r2SCAN meta-GGA gives Si solute at the fcc Cu Σ3 (112)[1$\bar{1}$0] STGB (sitting substitutionally on Cu positions, solute excess counted as 3.19 solute atoms per nm²) a shortest Si-Cu contact of 2.40 Å, a q$_{Bader}$(Si solute) of 0.15 e and a change in grain boundary normal expansion with respect to the clean boundary of 0.10 Å.